First-principles data

At the r2SCAN level, orthorhombic VRuB$_4$ [Pmmn, no. 59] shows a total magnetic moment per atom of 0.00 μB per atom. According to r2SCAN, monoclinic Ga$_5$N$_4$ [Pm, no. 6] has a total magnetic moment per atom of 0.00 μB per atom. According to r2SCAN, orthorhombic NdCd$_4$ [Imma, no. 74] (remark: 4f moments left out) has a total magnetic moment per atom of 0.00 μB per atom. At the r2SCAN level, monoclinic RbNaMgBr$_2$Cl$_2$ [P2$_1$/c, no. 14] shows a total magnetic moment per atom of 0.00 μB per atom. At the r2SCAN level, tetragonal CuBSe$_2$ [P$\bar{4}$m2, no. 115] shows a total magnetic moment per atom of 0.00 μB per atom. At the r2SCAN level, Nb3W [Fm-3m] shows a total magnetic moment per atom of 0.00 μB per atom. According to r2SCAN, orthorhombic ScAlB$_4$ [Cmmm, no. 65] has a total magnetic moment per atom of 0.00 μB per atom. At the r2SCAN+rVV10 level, monoclinic Ag$_2$MgAl$_2$Se$_5$ [P2$_1$, no. 4] shows a total magnetic moment per atom of 0.00 μB per atom. According to r2SCAN, ZnBeSiO4 [R-3] has a total magnetic moment per atom of 0.00 μB per atom. At the r2SCAN level, orthorhombic Rh$_3$(AsO$_4$)(PO$_4$)$_2$ [Cmcm, no. 63] shows a total magnetic moment per atom of 0.00 μB per atom. According to r2SCAN+rVV10, hexagonal GeSb$_4$Te$_7$ [P$\bar{3}$m1, no. 164] has a total magnetic moment per atom of 0.00 μB per atom. At the r2SCAN level, orthorhombic SrSc$_2$O$_4$ [Cmcm, no. 63] shows a total magnetic moment per atom of 0.00 μB per atom.